First-principles data

Within DFT (PBEsol), the band of the skeletal bend at CH bonded to two C and Co (the higher in wavenumber of 2 such; 2 modes per cell) at the reacting site after the step aniline → NHPh* + H* (aniline dissociates at a bond to H) on bare Co(0001) (0.8 nm² cell) (remark: not checked against measurements; the product may have lower forms) is found to have an integrated IR absorption intensity per cell, polarised along the surface normal of 0.9 km/mol.
An Os atom occupying a Sn lattice site in rutile SnO₂ (charge +3, spin 1/2, about D2h symmetry, nucleus: O with 1 Os at 1.89 Å and 2 Sn at 2.18 to 2.23 Å, 1.89 Å from the atom with the most spin, mean of 4 alike) was studied in r²SCAN on HSE06 geometries (remark: in a test radical the isotropic part was over 25% off the all-electron value), where its ¹⁷O Fermi contact term equals -9.28 MHz and its ¹⁷O anisotropic hfi parameter (A∥ − a)/2 equals -8.83 MHz.
Within r²SCAN+rVV10, a shorted capacitor of wurtzite AlN (0001) between Ni(001) electrodes (8 cation planes thick, fcc Ni strained to fit the film, abrupt single-domain model) (remark: not checked against measurements) is found to have a mean cation–anion relative polar displacement along the plane normal in the bulk of 0.59 Å.
Within r²SCAN+rVV10, the reaction Al-O + HCl → Al-Cl + H-O of one molecule with one Al-O bond in Al₃O₃N in non-crystalline form (at one Al–O bond (1.81 Å) chosen for its low-lying transition state, where the attacked Al has 4 O and 1 N neighbors and the leaving O has 3 Al, at 102° and 130° to the bond) (remark: this method missed its lab check on reaction energies; a learned potential made the glass; other bonds change too; the search is unsure in glasses with a metal; the molecule falls apart with no barrier; the attacked bond doesn't fully break) is found to have a reaction energy relative to the gas-phase molecule and the pristine glass (negative = exothermic) of 1.08 eV.
Within LAK on r²SCAN geometries, bulk BAs (F-43m) in which 1.56% of the arsenic sites are occupied by sulfur (impurity density 5.7×10²⁰ cm⁻³) (periodic neutral impurities, r2SCAN lattice of the undoped host, spin-orbit coupling neglected) (remark: the same calculation in HSE06 missed its lab check) is found to have a calculated band-gap change ΔE_g for jellium electron doping of the pure host to the same carrier concentration of -0.004 eV, an optical mass m_opt with the donors replaced by host atoms and jellium at the same free-electron count of 0.335 m_e and an unscreened plasma frequency of the undoped host with the same number of electrons in a jellium background of 1.53 eV.
Within DFT (r2SCAN), interstitial O at the metastable form of the coincidence interface of tetragonal MoSi2(110) with O-terminated α-quartz SiO2(0001) (solute at its lowest-energy site, one per 1.59 nm², with SiO₂ strained 4.4% and 4% to fit a 9:7 surface-cell match at 19° rotation) (remark: an idealized interface, with no sites tried inside the SiO2; the partner has distorted; the clean interface may be only metastable; the host has moments that may be an artifact) is found to have a minimum O-Mo distance from the solute of 1.88 Å and a Bader charge of solute O of -1.34 e.
the reaction 5 Al(CH3CH(CH2)CH3)3(g) + NiCp2(g) → NiAl3(s) + 2 Al(CH3CH(CH2)CH3)2Cp(g) + 11 CH3C(CH2)CH3(g) + 11/2 H2(g) was studied in optB88-vdW//rev-vdW-DF2 (remark: this method missed its lab check, putting depositions too far uphill), where its reaction energy from total electronic energies equals 4.80 eV, its ΔG at 200 °C with each gas at 1 bar equals -5.50 eV, its ΔG at 300 °C with each gas at 1 bar equals -7.33 eV and its ΔG at 400 °C with each gas at 1 bar equals -9.16 eV.
Within r²SCAN ΔSCF on r²SCAN+rVV10 geometries, a surface Ga atom (bonded to 3 As, and to C of the adsorbate; 0.3 Å below the adsorbate-free surface's top heavy atom) beside intact adsorbed AlMe3 on bare, unpassivated (110) GaAs (at a coverage of 0.74/nm²) (remark: its lab check passed, but had no case like this; its calibration, in a metal, may not carry over) is found to have a Ga 2p3/2 core ionization energy (relative to the vacuum level of the surface with no adsorbate, calibrated using one experimental peak) of 1121.46 eV.